First-principles data

m-hafnium dioxide, S-Ti pair (S_O–Ti_Hf), charge -1, spin 1/2, on the O site with 3 Hf at a mean 2.08 Å, about C1 symmetry, nucleus: O with 1 Ti at 1.91 Å and 2 Hf at 2.03 to 2.12 Å, 1.91 Å from the atom with the most spin / PBEsol on HSE06 geometries / isotropic ¹⁷O hyperfine coupling a: 4.41 MHz / axial ¹⁷O hyperfine coupling b (A∥ = a + 2b): 0.52 MHz / quadrupole coupling eQVzz/h of ¹⁷O: -0.75 MHz / net spin on the atom (in its Voronoi cell): 0.000 electrons
RP-structured Sr₃Ti₂O₇, (001) film clamped to the lattice of SrRuO3, space group I4/mmm, the ideal Ruddlesden-Popper cell's axes a ≤ b / DFT (PBEsol) (remark: the same calculation in r2SCAN+rVV10 missed its lab check; r2SCAN+rVV10 missed a lab check of how strain shifts anatase's soft mode) / soft-mode share of the ionic permittivity along a: 0.86 / soft-mode share of the ionic permittivity along b: 0.86